Computed values

* monoclinic In(NO3)3 (space group Cc), n-type carriers: r2SCAN + spin-orbit coupling (remark: The electrons are so heavy that they may hop rather than move in bands, which the calculation assumes) absolute Seebeck coefficient S(T = 900 K) at doping level N = 1e+18 cm⁻³ -812 μV/K, absolute Seebeck coefficient S(T = 900 K) at doping level N = 1e+19 cm⁻³ -613 μV/K, absolute Seebeck coefficient S(T = 900 K) at doping level N = 1e+20 cm⁻³ -415 μV/K, absolute Seebeck coefficient S(T = 900 K) at doping level N = 1e+21 cm⁻³ -215 μV/K
* rhombohedral GaAl3O6 (space group R-3), n-type carriers: r2SCAN + spin-orbit coupling absolute Seebeck coefficient S(T = 900 K) at doping level N = 1e+18 cm⁻³ -517 μV/K, absolute Seebeck coefficient S(T = 900 K) at doping level N = 1e+19 cm⁻³ -320 μV/K, absolute Seebeck coefficient S(T = 900 K) at doping level N = 1e+20 cm⁻³ -142 μV/K
* orthorhombic Ag2PdCl4 (space group Cmce), n-type carriers: r2SCAN + spin-orbit coupling (remark: The undoped crystal's own electrons and holes change the coefficient by 10 μV/K or more up to 10¹⁹ per cm³ at 900 K, and the second set's often at heavier doping and lower temperature too. Those values, of which some even have their sign reversed, hang on the gap, and on giving electrons and holes the same relaxation time. r2SCAN usually makes a gap too narrow. HSE06 gives these bands a gap of 2.32 eV) absolute Seebeck coefficient S(T = 900 K) at doping level N = 1e+18 cm⁻³ 299 μV/K, absolute Seebeck coefficient S(T = 900 K) at doping level N = 1e+19 cm⁻³ -529 μV/K, absolute Seebeck coefficient S(T = 900 K) at doping level N = 1e+20 cm⁻³ -387 μV/K, absolute Seebeck coefficient S(T = 900 K) at doping level N = 1e+21 cm⁻³ -186 μV/K
* In2O3 (space group Pbca), holes: HSE06 + spin-orbit coupling (remark: The holes are so heavy that they may hop rather than move in bands, which the calculation assumes) absolute Seebeck coefficient S(T = 900 K) at doping level N = 1e+18 cm⁻³ 914 μV/K, absolute Seebeck coefficient S(T = 900 K) at doping level N = 1e+19 cm⁻³ 716 μV/K, absolute Seebeck coefficient S(T = 900 K) at doping level N = 1e+20 cm⁻³ 518 μV/K, absolute Seebeck coefficient S(T = 900 K) at doping level N = 1e+21 cm⁻³ 319 μV/K
* orthorhombic LiSrAs (space group Pnma), hole transport: HSE06 + spin-orbit coupling absolute Seebeck coefficient S(T = 900 K) at doping level N = 1e+18 cm⁻³ 596 μV/K, absolute Seebeck coefficient S(T = 900 K) at doping level N = 1e+19 cm⁻³ 400 μV/K, absolute Seebeck coefficient S(T = 900 K) at doping level N = 1e+20 cm⁻³ 218 μV/K, absolute Seebeck coefficient S(T = 900 K) at doping level N = 1e+21 cm⁻³ 91 μV/K
* trigonal ZnRe2O8 (space group P-3m1), hole transport: r2SCAN + spin-orbit coupling absolute Seebeck coefficient S(T = 900 K) at doping level N = 1e+18 cm⁻³ 870 μV/K, absolute Seebeck coefficient S(T = 900 K) at doping level N = 1e+19 cm⁻³ 671 μV/K, absolute Seebeck coefficient S(T = 900 K) at doping level N = 1e+20 cm⁻³ 473 μV/K, absolute Seebeck coefficient S(T = 900 K) at doping level N = 1e+21 cm⁻³ 275 μV/K
* monoclinic AgZnInTe3 (space group Cm), hole transport: HSE06 + spin-orbit coupling absolute Seebeck coefficient S(T = 900 K) at doping level N = 1e+18 cm⁻³ 577 μV/K, absolute Seebeck coefficient S(T = 900 K) at doping level N = 1e+19 cm⁻³ 406 μV/K, absolute Seebeck coefficient S(T = 900 K) at doping level N = 1e+20 cm⁻³ 224 μV/K, absolute Seebeck coefficient S(T = 900 K) at doping level N = 1e+21 cm⁻³ 77 μV/K
* monoclinic AgHg2InS4 (space group Cm), n-type carriers: r2SCAN + spin-orbit coupling (remark: The undoped crystal's own electrons and holes change the coefficient by 10 μV/K or more up to 10¹⁸ per cm³ at 300 K, up to 10¹⁹ at 600 K and up to 10¹⁹ at 900 K, and the second set's often at heavier doping and lower temperature too. Those values hang on the gap, and on giving electrons and holes the same relaxation time. r2SCAN usually makes a gap too narrow. HSE06 gives these bands a gap of 0.68 eV) absolute Seebeck coefficient S(T = 900 K) at doping level N = 1e+18 cm⁻³ -78 μV/K, absolute Seebeck coefficient S(T = 900 K) at doping level N = 1e+19 cm⁻³ -94 μV/K
* gasparite-(La) (LaAsO4), hole transport: HSE06 + spin-orbit coupling absolute Seebeck coefficient S(T = 900 K) at doping level N = 1e+18 cm⁻³ 836 μV/K, absolute Seebeck coefficient S(T = 900 K) at doping level N = 1e+19 cm⁻³ 638 μV/K, absolute Seebeck coefficient S(T = 900 K) at doping level N = 1e+20 cm⁻³ 440 μV/K, absolute Seebeck coefficient S(T = 900 K) at doping level N = 1e+21 cm⁻³ 248 μV/K
* MgCd3O4 (space group P-43m), holes: r2SCAN + spin-orbit coupling (remark: The undoped crystal's own electrons and holes change the coefficient by 10 μV/K or more up to 10¹⁸ per cm³ at 600 K and up to 10¹⁹ at 900 K, and the second set's often at heavier doping and lower temperature too. Those values, of which some even have their sign reversed, hang on the gap, and on giving electrons and holes the same relaxation time. r2SCAN usually makes a gap too narrow. HSE06 gives these bands a gap of 1.83 eV) absolute Seebeck coefficient S(T = 900 K) at doping level N = 1e+18 cm⁻³ -252 μV/K, absolute Seebeck coefficient S(T = 900 K) at doping level N = 1e+19 cm⁻³ 557 μV/K, absolute Seebeck coefficient S(T = 900 K) at doping level N = 1e+20 cm⁻³ 489 μV/K, absolute Seebeck coefficient S(T = 900 K) at doping level N = 1e+21 cm⁻³ 291 μV/K
* double perovskite La2ZnTiO6, hole transport: r2SCAN + spin-orbit coupling absolute Seebeck coefficient S(T = 900 K) at doping level N = 1e+18 cm⁻³ 819 μV/K, absolute Seebeck coefficient S(T = 900 K) at doping level N = 1e+19 cm⁻³ 620 μV/K, absolute Seebeck coefficient S(T = 900 K) at doping level N = 1e+20 cm⁻³ 423 μV/K, absolute Seebeck coefficient S(T = 900 K) at doping level N = 1e+21 cm⁻³ 233 μV/K
* tetragonal Hf2Pt2InSb (space group I-42d), hole transport: HSE06 + spin-orbit coupling absolute Seebeck coefficient S(T = 900 K) at doping level N = 1e+18 cm⁻³ 603 μV/K, absolute Seebeck coefficient S(T = 900 K) at doping level N = 1e+19 cm⁻³ 473 μV/K, absolute Seebeck coefficient S(T = 900 K) at doping level N = 1e+20 cm⁻³ 279 μV/K, absolute Seebeck coefficient S(T = 900 K) at doping level N = 1e+21 cm⁻³ 109 μV/K